First-principles data

compound; space group; expt.; method; lattice parameter along the a axis [Å]; c lattice constant [Å]; crystallographic density Dx [g/cm³]; ⟨dNN⟩ [Å]; mean interlayer spacing ⟨d⟩ [Å]
rhombohedral Bi2Se3; No. 166; a = 4.138, c = 28.64 Å (tetradymite type, hexagonal axes), density = 7.27 g/cm³ (solid at its melting point); r2SCAN+D3(BJ); 4.143; 29.25; 7.501; 2.897; 9.752